Computed values

formula, system, functional, remark, chemical shift of the O K absorption edge onset vs. the same atom with the defect absent [eV], O K-edge NEXAFS centroid shift referenced to the same atom without the defect [eV]
amorphous GaZnO_x (Ga/Zn = 1/2), "O atom (neighbours Zn at 1.95 Å (which has 3 O), Zn at 1.99 Å (4 O), Ga at 2.06 Å (5 O), Zn at 2.11 Å (5 O); 2.63 Å from the defect) at an O vacancy (charge +2; the missing O was bonded to 4 Zn; nearest metals Zn at 2.2 Å, Zn at 2.6 Å, Zn at 2.8 Å, Ga at 3.1 Å and Zn at 3.3 Å)", LAK with a full core hole on r2SCAN geometries, such values missed their lab check; a learned potential made the glass; includes a lasting rearrangement of the glass, -0.39, -0.25